Computed values

At the revTPSS level, ordered Hf₀.₅Zr₀.₅B₂ (P6/mmm) shows a density of states within about 0.2 eV of the Fermi level of 0.107 states/eV per atom.
At the PBEsol0 level, NaGdSe2 (R-3m) (-1.6% biaxial strain in the (0001) plane) shows a calculated band gap of 2.76 eV.
At the GGA-PBEsol level, Ga₅BN₆ (P3m1) (remark: without LO-TO splitting) shows a top optical phonon of 1116 cm⁻¹.
According to vdW-DF-cx, LuMg5Pd3Zn3 (Imm2) (remark: doubtful: it includes the strain energy of another functional's geometry) has an energy of formation of -0.42 eV per atom.
According to MACE-MPA-0 (machine-learned potential), ordered Hf₀.₅Zr₀.₅Cu (P4mm) has a volume of 17.1 Å³ per atom.
According to GGA-PBEsol, SrMgZnAl2 (I-4m2) has a lowest optical phonon at the zone centre (negative if imaginary) of 99.06 cm⁻¹, a resistivity from phonons at 300 K (in the basal plane) of 16.86 μΩ cm, a resistivity from phonons at 300 K (along c) of 12.16 μΩ cm, an electron-phonon coupling constant λ of 0.363 and an electrons' mean free path at 300 K of 9.611 nm.
According to HISS+SOC, Ti₂IrGe₅ (C222) has a density of states within about 0.2 eV of the Fermi level of 0.334 states/eV per atom.
At the GGA-PBEsol level, Ti₂Sn₃C₅ (P3m1) shows a static permittivity of 21.1.